Simulation summary

AgScP2Se6 (P-31c, No. 163) by hybrid DFT (HSE06) -> calculated E_g 2.39 eV
CsErSnI6 (P312, No. 149) by r²SCAN+rVV10 -> electron effective mass 1.90 m0
Ti4Zn2CN (P-3m1, No. 164) by DFT (r2SCAN) -> second-order elastic constant C11 309 GPa, second-order elastic constant C12 83.5 GPa, second-order elastic constant C13 62.1 GPa, second-order elastic constant C33 258 GPa, second-order elastic constant C44 64.0 GPa, second-order elastic constant C14 -3.9 GPa
La3AgGeS7 (P6_3, No. 173) by DFT (r2SCAN) -> centre of gravity of the occupied Ge 4s states with respect to the top of the valence band -9.90 eV, Ge 4p orbital occupancy per atom 2.2, S 3p orbital occupancy per atom 4.7, centre of gravity of the occupied S 3p states with respect to the top of the valence band -2.08 eV
K3TlF4 (I4/mmm, No. 139) by DFT (r2SCAN) -> DOS effective mass m_d* of the conduction band 3.0 m0, effective density of states in the conduction band at 300 K 1.3e+20 cm^-3, energy separation to the next conduction band 0.52 eV, hole effective mass 0.80 m0, m*_DOS,h 1.9 m0, valence-band effective DOS at 300 K 6.7e+19 cm^-3
CuVO3F (P-1, No. 2) by hybrid DFT (HSE06) -> calculated E_g (direct) 3.65 eV
KTi(SO4)2·H2O (P2_1/m, No. 11) by r²SCAN+U -> minimum hydrogen–oxygen bond distance d_min 0.97 angstrom, minimum sulfur–oxygen bond distance d_min 1.45 angstrom, minimum titanium–oxygen bond distance d_min 2.01 angstrom, minimum potassium–oxygen bond distance d_min 2.74 angstrom
CsBaB3O6 (P321) by r²SCAN shifted to the HSE06 gap -> direct absorption onset at α = 1 μm⁻¹ 6.89 eV, calculated E_onset − E_g 1.23 eV, direct absorption onset at α = 10 μm⁻¹ 8.03 eV, direct-transition absorption coefficient α(589 nm) 0.00 per μm, ideal solar cell efficiency η (thickness L = 0.5 μm, direct absorption) 0.0 %
YRu2Zn20 (Fd-3m, No. 227) by DFT (r2SCAN) -> orbital-resolved DOS at E_F for Y 4d (eV⁻¹ per Y atom) 0.69, orbital-resolved DOS at E_F for Ru 4d (eV⁻¹ per Ru atom) 0.60, orbital-resolved DOS at E_F for Zn 3d (eV⁻¹ per Zn atom) 0.008
AgGaTe2 (P2_1/c, No. 14) by r²SCAN+rVV10 -> hole effective mass along [010] 0.91 m0, valence-band hole effective mass at an angle of 11° to the reciprocal axis c* 0.99 m0, effective mass of holes at 11° to the a-axis 1.9 m0
Y12Cu6Al (Im-3, No. 204) by DFT (r2SCAN) -> bare intraband plasma frequency ħω_p 1.54 eV, energy of the lowest plasmon mode 12.37 eV, quasi-static Q_LSPR (−ε_1/ε_2) at 633 nm 0.16, opaque-surface solar absorptance α_sol 42 %, T_lum (film thickness 10 nm) 30 %, average imaginary part of the interband relative permittivity (800–2500 nm) 42
C14H14O6 (P-1, No. 2) by r²SCAN+rVV10 -> E_above_hull 226 meV atom⁻¹, cohesive energy per atom 5.00 eV/atom, ρ 1.53 g cm⁻³
Sc2Ni3Ga9 (C2/c) by DFT (r2SCAN) -> E_f -0.47 eV/atom
Zr4InPN2 (P-6m2) by DFT (r2SCAN) -> reflectance at 450 nm 52 %, reflectance at 550 nm 52 %, reflectance at 633 nm 53 %, reflectance at 650 nm 53 %
Fe2RhPd (P4/mmm) by DFT (r2SCAN) -> E_f -0.13 eV/atom
Ca2Ni2Si (Immm, No. 71) by DFT (r2SCAN) -> minimum nickel–silicon bond distance d_min 2.31 angstrom, minimum calcium–nickel bond distance d_min 2.96 angstrom
Y3CoSi3 (C2/m) by DFT (r2SCAN) -> E_f -0.81 eV/atom
Y4GaI5 (C2/m, No. 12) by r²SCAN+rVV10 -> interband ε_2 at 3 eV 4.9, interband ε_2 at 5 eV 2.8
ZrPdSn (Pnma) by DFT (r2SCAN) -> mean net atomic charge of Zr from Bader analysis 1.50 e, mean net atomic charge of Pd from Bader analysis -0.91 e, mean net atomic charge of Sn from Bader analysis -0.59 e
GeVTe3 (P-1, No. 2) by r²SCAN+rVV10 -> Pugh's ratio B/G 1.62, compressional wave velocity 2.92 km/s, S-wave velocity V_S 1.70 km/s, v_m 1.88 km/s, Debye characteristic temperature 184 K, minimum lattice thermal conductivity κ_min 0.38 W/(m·K)
K2PdS2 (Immm, No. 71) by DFT (r2SCAN) -> K 3p orbital occupancy per atom 6.0, centre of gravity of the occupied K 3p states with respect to the top of the valence band -13.82 eV, Pd 4d orbital occupancy per atom 9.0, centre of gravity of the occupied Pd 4d states with respect to the top of the valence band -2.39 eV, S 3p orbital occupancy per atom 4.9, centre of gravity of the occupied S 3p states with respect to the top of the valence band -2.28 eV
SrPt2GaSn (P2_1/m, No. 11) by DFT (r2SCAN) (remark: elastically unstable) -> ρ 10.2 g cm⁻³
BaVO3 (P1, No. 1) by r²SCAN+U shifted to the HSE06 gap -> zero-frequency electronic refractive index 2.49, ε_inf 6.22, refractive index at 589 nm 2.58, birefringence in the long-wavelength limit 0.234, optical anisotropy Δn (589 nm) 0.663, direct absorption onset at α = 1 μm⁻¹ 1.76 eV
Zr5TiRh6 (C2/m, No. 12) by DFT (r2SCAN) -> interband ε_2 at 3 eV 16, interband ε_2 at 5 eV 13